1. La2Pd4InAl in P-3m1: WC (remark: doubtful: it includes the strain energy of another functional's geometry) formation energy -0.78 eV per atom
2. Ca-Pd-Al compound Ca2PdAl3 in P63/mmc, No. 194: DFT (r2SCAN) formation energy -0.60 eV per atom
3. BaSn2Te3 in P-3m1: hybrid DFT (HSE06) (remark: doubtful: it includes the strain energy of another functional's geometry) formation energy -0.80 eV per atom
4. InAl2N3 in Cm: SCAN (remark: doubtful: it includes the strain energy of another functional's geometry) formation energy -1.07 eV per atom